At the DFT-r2SCAN level, a Zn atom (bonded to 5 O at 1.95 to 2.09 Å) in amorphous In-Ga-Zn oxide (In:Ga:Zn = 2:1:2) (defect-free, quenched sample 5) (remark: such values missed their lab check; a learned potential made the glass) shows a ⁶⁷Zn quadrupole coupling constant (C_Q) of -6.1 MHz and an EFG tensor asymmetry of 0.43.
According to HSE06 on r2SCAN geometries, a Zn atom (bonded to 4 O; 3.23 Å from the defect) at an O vacancy holding one H (charge -1; as H on metal; the missing O was bonded to 1 In and 3 Zn; nearest metals Zn at 1.6 Å, Zn at 1.9 Å, In at 2.1 Å, Zn at 2.5 Å and Zn at 3.1 Å) in a-InZnO (In:Zn = 1:5) (remark: such values missed their lab check; a learned potential made the glass; it may ionize in a larger cell; metals trap two of the electrons, and in HSE06 such forms are almost never as stable as charge +1) has a ⁶⁷Zn quadrupole coupling constant (C_Q) of -16.8 MHz.